First-principles data

crystal; space group; system; functional; remark; result; experiment
Ta4Co7Cu; No. 12; +1% biaxial strain in the (100) plane; AM05; -; mean atomic volume 12.4 Å³ per atom; -
NaBi2; No. 227; -; PBEsol; -; mean atomic volume 33.5 Å³ per atom; -
magnesium oxide (MgO); No. 186; -; MACE-MPA-0+D3(BJ) (machine-learned potential); -; minimum optical phonon frequency ω_min at the Γ point (imaginary modes negative) 112.8 cm^-1; -
NbSn2S3Se3; P3m1; -; LDA; doubtful: it includes the strain energy of another functional's geometry; heat of formation -0.58 eV per atom; -
wurtzite aluminum antimonide; -; +2.25% shear strain between [11-20] and [0001]; GW (G0W0@PBE); -; computed VBM–CBM gap 1.63 eV; unstrained AlSb (cubic, F-43m): band gap 1.62 eV (298 K)
Zn3Ge2; No. 127; at 4 GPa; PBEsol; -; electronic density of states near the Fermi level (within about 0.2 eV) 0.367 states/eV per atom; -
ordered Hf0.5Ti0.5O2; No. 113; -; PBE; doubtful; minimum optical phonon frequency ω_min at the Γ point (imaginary modes negative) -43.63 cm^-1; -
ordered InAs0.5Sb0.5; No. 156; +1% biaxial strain in the (0001) plane; PBE; without LO-TO splitting; highest Γ-point phonon frequency 190 cm^-1; -